## scandium zirconium indium nitride (ScZr2InN) [P4/mmm]
r2SCAN results
formation energy: -1.07 eV/atom

## double perovskite Nd2CoMnO6
r2SCAN+U results
formation energy: -2.80 eV/atom